DFT results

Compound & Functional & Remark & Result \\
\hline
film of RuAl on β-Ga$_{2}$O$_{3}$(010) & r²SCAN with HSE06 band edges & this method failed its lab check & n-type Schottky barrier height 0.14 eV; p-type Schottky barrier height 4.05 eV \\
F-43m CuCl(110) on I-42d CuInS2(110) & r²SCAN+rVV10 & this method missed its lab check & E$_{v}$(CuCl) - E$_{v}$(CuInS$_{2}$) 0.41 eV; E$_{c}$(CuCl) - E$_{c}$(CuInS$_{2}$) 0.95 eV \\
Cmcm Nb2B3(010) on Pnma MgB4(101) & r²SCAN+rVV10 & - & minimum atom–atom distance between film and substrate 1.83 angstrom; interface dipole potential step ΔV 1.54 eV \\
Ir(111) on top of Ta(111) & r²SCAN+rVV10 & - & work of separation 5.45 J/m2; minimum atom–atom distance between film and substrate 2.48 angstrom; contact potential across the interface 1.69 eV \\
monolayer InSe stacked on monolayer MoO$_{3}$ & HSE06 with r²SCAN's spin-orbit shift & unreliable, as it has next to no gap & theoretical band gap of MoO$_{3}$ 3.037 eV; theoretical band gap of InSe 2.388 eV \\
Al on AlSb(110) & r2SCAN & - & interfacial energy σ 1.01 J/m2 \\
Nb4N5 on AlN(10-10) & r2SCAN & - & interfacial energy σ 1.81 J/m2 \\
NbPd$_{3}$(001) on top of ZnAs$_{2}$(100) & r²SCAN+rVV10 & this method failed a lab check: work of separation & work of separation 2.22 J/m2 \\
I-42d AgAlSe2(101) on F-43m GaP(100) & r²SCAN+rVV10 with HSE06 band edges & - & E$_{v}$(AgAlSe$_{2}$) - E$_{v}$(GaP) -0.38 eV; E$_{c}$(AgAlSe$_{2}$) - E$_{c}$(GaP) -0.28 eV \\
film of ZrSi$_{2}$ on Si(001), with segregated Sn & r²SCAN with HSE06 band edges & this method failed its lab check & n-type Schottky barrier height 0.31 eV; p-type Schottky barrier height 0.81 eV \\
bilayer Nb2PdTe6 & r²SCAN+rVV10 & - & interfacial normal stiffness 55.0 GPa/nm; shear stiffness per unit area 22.0 GPa/nm; interlayer gap between outermost atomic planes 2.604 angstrom \\
Cu$_{3}$Au(111)–C-terminated tungsten carbide-type WC(0001) interface & r²SCAN+rVV10 & - & work of separation 3.62 J/m2; work of adhesion (capped at twice the metal surface energy) 3.26 J/m2; contact angle 0 degrees; interfacial spacing d 1.57 angstrom \\